Task: estimate the DD-RSH-CAM with spin-orbit coupling result for Ag3Ge5P6 (space group No. 217).
Answer: theoretical band gap 0.84 eV
In the lab, it shows a band gap of 0.76 eV (single crystal, p-type).

Task: estimate the hybrid DFT (HSE06) result for Mg2Sn5Se12 (space group P2/m).
Answer: theoretical band gap 1.05 eV